DFT results

H-terminated Si0.5Ge0.5(100)-(2×1), one H per dimer atom, with Cl replacing H at 0.8 nm⁻², recoil ejection of SiCl from the surface, single 8.045 eV recoil event, entire SiCl fragment knocked perpendicularly away from the surface, initially held by 3 Si–Ge bonds with its Si atom 1.94 Å lower than the highest atom, lateral cell area 1.22 nm², 0 K / r²SCAN molecular dynamics / largest substrate-atom displacement u_max at the instant the emitted SiCl gets clear: 1.15 Å